scandium indium antimonide (Sc₁₀In₃Sb₃) (P6̄2m, #189), Mn substitutional on Sc (next to 3 In, 3 Sb and 2 Sc), 1 in every 20 substituted by HISS -> D(E) averaged from about 0.4 eV below to about 0.4 eV above E_F 0.405 states/eV per atom, electron spin polarization in an energy window around E_F -7.63 %, net spin magnetisation per cell 1.399 μ_B, largest on-site spin moment 4.546 μ_B
MnAsSe (P2₁/c, #14) by r²SCAN -> D(E) averaged from about 0.4 eV below to about 0.4 eV above E_F 0.510 states/eV per atom, electron spin polarization in an energy window around E_F -45.68 %, largest on-site spin moment 1.635 μ_B
InGa3N2Sb2 (R3m) by r2SCAN+D3(BJ)-ATM+SOC -> D(E) averaged from about 0.4 eV below to about 0.4 eV above E_F 0.166 states/eV per atom
V2TaNbO8 (Cmm2), neutral V vacancy (site 2 of 2), 24-atom cell by r²SCAN -> D(E) averaged from about 0.4 eV below to about 0.4 eV above E_F 0.097 states/eV per atom, electron spin polarization in an energy window around E_F 99.78 %, net spin magnetisation per cell 3 μ_B, largest on-site spin moment 1.174 μ_B
platinum indium sulfide (Pt₂InS₃) (P3̄m1, #164), Cd substitutional on In, 25% Cd substitution by rSCAN -> D(E) averaged from about 0.4 eV below to about 0.4 eV above E_F 0.233 states/eV per atom
L12 Fe₃Ge, Cu substitutional on Ge, 1 in every 8 substituted by PBEsol -> D(E) averaged from about 0.4 eV below to about 0.4 eV above E_F 0.767 states/eV per atom, electron spin polarization in an energy window around E_F -43.37 %, largest on-site spin moment 2.256 μ_B
Y2HfN3 (P-3m1) by MS-B86bl -> D(E) averaged from about 0.4 eV below to about 0.4 eV above E_F 0.182 states/eV per atom
intermetallic SrMg₄Zn (Pmma, #51), neutral Mg vacancy (next to 8 Mg, 2 Sr and 2 Zn), periodic cell with 24 atoms by HLE17 -> D(E) averaged from about 0.4 eV below to about 0.4 eV above E_F 0.517 states/eV per atom
niobium silicide (Nb₃Si₂) (P4/mbm, #127) by LDA (remark: doubtful: the average over energy may be far from the value at the Fermi level itself, and can even change the other way) -> D(E) averaged from about 0.4 eV below to about 0.4 eV above E_F 0.602 states/eV per atom
Ag3SbTe4 (Pmn21) by PBEsol -> D(E) averaged from about 0.4 eV below to about 0.4 eV above E_F 0.353 states/eV per atom
Pt6GaGe (I-42m) by r²SCAN -> D(E) averaged from about 0.4 eV below to about 0.4 eV above E_F 0.464 states/eV per atom
intermetallic IrPd₃ (I4/mmm, #139), neutral Ir-on-Pd antisite defect (site 1 of 2), periodic cell with 32 atoms by PBEsol -> D(E) averaged from about 0.4 eV below to about 0.4 eV above E_F 1.408 states/eV per atom
titanium palladium nickel germanide (TiPdNi₂Ge₂) (P4mm, #99) by PBEsol -> D(E) averaged from about 0.4 eV below to about 0.4 eV above E_F 0.918 states/eV per atom, electron spin polarization in an energy window around E_F -0.59 %, largest on-site spin moment 0.034 μ_B
titanium arsenide (Ti₂As) (P31m, #157), neutral Ti vacancy (12-fold site), periodic cell with 54 atoms by r2SCAN+D3(BJ) -> D(E) averaged from about 0.4 eV below to about 0.4 eV above E_F 0.720 states/eV per atom
Hf₂MnIr₂PtAl₂ (P4̄m2, #115) by PBEsol -> D(E) averaged from about 0.4 eV below to about 0.4 eV above E_F 0.385 states/eV per atom
Ti2PtNiCu2Al2 (P-4m2), W substituting for Ti, 1 in 8 by r²SCAN -> D(E) averaged from about 0.4 eV below to about 0.4 eV above E_F 0.349 states/eV per atom
hafnium tantalum aluminum carbide (Hf₂Ta₂AlC₃) (P6₃/mmc, #194) by PBEsol -> D(E) averaged from about 0.4 eV below to about 0.4 eV above E_F 0.250 states/eV per atom, Hill shear modulus 161.7 GPa, Hill-averaged Young's modulus 388.8 GPa, single-crystal elastic constant C11 433.6 GPa, single-crystal elastic constant C12 99.71 GPa, single-crystal elastic constant C13 128.0 GPa
intermetallic La₆RhCo₂ (P3̄1m, #162) by HSE06 -> D(E) averaged from about 0.4 eV below to about 0.4 eV above E_F 0.706 states/eV per atom
titanium platinum sulfide (TiPtS₄) (P3̄m1, #164) by rev-vdW-DF2 -> D(E) averaged from about 0.4 eV below to about 0.4 eV above E_F 0.246 states/eV per atom
intermetallic Zr₂FeAl₃ (P6₃/mmc, #194) by GAM (remark: not the ground state) -> D(E) averaged from about 0.4 eV below to about 0.4 eV above E_F 0.947 states/eV per atom, electron spin polarization in an energy window around E_F -10.58 %, largest on-site spin moment 2.255 μ_B
Sn₄GeSi₉ (Cm, #8), neutral Sn vacancy (site 4 of 4), periodic cell with 42 atoms by r2SCAN+rVV10 (remark: doubtful: a label or description may not fit the structure that was computed) -> D(E) averaged from about 0.4 eV below to about 0.4 eV above E_F 0.157 states/eV per atom
Y₂Ir₄GeSi₃ (P4̄m2, #115), neutral B at an interstitial site, periodic cell with 30 atoms by optB88-vdW -> D(E) averaged from about 0.4 eV below to about 0.4 eV above E_F 0.400 states/eV per atom
Sc3Bi2Se (C2/m), S substituting for Se, 1 in 6 by HISS -> D(E) averaged from about 0.4 eV below to about 0.4 eV above E_F 0.323 states/eV per atom
niobium molybdenum aluminum carbide (NbMoAlC) (P6₃mc, #186) by r2SCAN+rVV10 -> D(E) averaged from about 0.4 eV below to about 0.4 eV above E_F 0.428 states/eV per atom